Task: estimate the r2SCAN+U result for Mg<sub>2</sub>Ru<sub>3</sub>O<sub>8</sub> (C2/m) (remark: the magnetic order is undecided).
Answer: net magnetic moment μ 0.2 μB/atom

Q: What does r2SCAN give for W<sub>2</sub>MoMn<sub>3</sub>B<sub>4</sub> (Amm2)?
A: The net magnetic moment μ is 0.0 μB/atom.

Task: estimate the r2SCAN result for CuAu<sub>3</sub> (Pm-3m).
Answer: net magnetic moment μ 0.0 μB/atom

Q: What does r2SCAN give for Cs<sub>2</sub>NiCl<sub>5</sub> (P4/mmm)?
A: The net magnetic moment μ is 0.0 μB/atom.

Task: estimate the r2SCAN+D4 result for Cu3TaSe3S (R3m).
Answer: net magnetic moment μ 0.0 μB/atom

Q: What does r2SCAN+U give for Ba<sub>2</sub>MnO<sub>3</sub> (C2/c)?
A: The net magnetic moment μ is 0.0 μB/atom.

Q: What does r2SCAN+rVV10 give for Zn<sub>2</sub>PtO<sub>4</sub> (Imma)?
A: The net magnetic moment μ is 0.0 μB/atom.

Q: What does r2SCAN+rVV10 give for Tl<sub>2</sub>HfTe<sub>3</sub> (P2<sub>1</sub>/m)?
A: The net magnetic moment μ is 0.0 μB/atom.

Q: What does r2SCAN give for Ru<sub>5</sub>CuAl<sub>6</sub> (Immm)?
A: The net magnetic moment μ is 0.0 μB/atom.

Q: What does r2SCAN+rVV10 give for MgBe<sub>2</sub>Se<sub>3</sub> (Cmc2<sub>1</sub>)?
A: The net magnetic moment μ is 0.0 μB/atom.

Q: What does r2SCAN give for K<sub>2</sub>Cd<sub>3</sub>GeAs<sub>4</sub> (Ibam)?
A: The net magnetic moment μ is 0.0 μB/atom.

Task: estimate the r2SCANh result for InSe (I4/mmm).
Answer: net magnetic moment μ 0.0 μB/atom

Q: What does r2SCAN give for TaNiPt<sub>2</sub> (I4/mmm)?
A: The net magnetic moment μ is 0.0 μB/atom.

Q: What does r2SCAN+U+rVV10 give for BaCu(CO<sub>3</sub>)F<sub>2</sub> (Pbcm) (remark: the magnetic order is undecided)?
A: The net magnetic moment μ is 0.1 μB/atom.

Task: estimate the r2SCAN+rVV10 result for Ba<sub>2</sub>W<sub>3</sub>O<sub>10</sub> (C2/m).
Answer: net magnetic moment μ 0.0 μB/atom

Task: estimate the r2SCAN result for Y<sub>4</sub>ThAs<sub>5</sub> (Immm).
Answer: net magnetic moment μ 0.0 μB/atom